{"compound": "glassy Al0.5Si0.5OxNy (N/(N+O) = 0.1)", "method": "r2SCAN with HSE06's shift", "remark": "a learned potential made the glass", "calculated Tauc gap [eV]": 5.79, "refractive index at 633 nm": 1.621}
{"compound": "glassy B0.43Al0.33Si0.24OxNy (N/(N+O) = 0.35)", "method": "DFT-r2SCAN", "remark": "a learned potential made the glass", "static dielectric constant": 5.93}
{"compound": "amorphous B57C21N16Si6 at 3.055 g/cm³", "method": "DFT-r2SCAN", "remark": "a learned potential made the glass", "static dielectric constant": 17.5}
{"compound": "amorphous Si82B12Al6 oxynitride with 25% N", "method": "DFT-r2SCAN", "remark": "a learned potential made the glass", "static dielectric constant": 5.09}